Simulation summary

Crystal & Space group & Case & Functional & Result \\
\hline
Al$_2$InAs$_3$ & Cmc2$_1$, No. 36 & -0.75% uniaxial strain along [001] & PBEsol & ΔE vs. the undeformed cell 0.556 meV atom⁻¹; applied uniaxial stress (σ > 0 for tension) -0.907 GPa \\
FeCoPd6 & P4/mmm & -1.5% biaxial strain in the (001) plane & rVV10 & ΔE vs. the undeformed cell 3.858 meV atom⁻¹; half-trace of the in-plane stress tensor (compression negative) -2.700 GPa \\
Sc$_2$Se$_2$Te & Immm, No. 71 & +0.5% biaxial strain in the (001) plane & PET-OMat-S (machine-learned potential) & ΔE vs. the undeformed cell 0.481 meV atom⁻¹; half-trace of the in-plane stress tensor (compression negative) 0.556 GPa \\
Sc$_2$Hg$_3$Sb$_4$ & P$\bar{4}$3m, No. 215 & +3.6% uniaxial strain along [110] & PET-MAD-S 1.6 (machine-learned potential) & ΔE vs. the undeformed cell 5.363 meV atom⁻¹; applied uniaxial stress (σ > 0 for tension) 1.275 GPa \\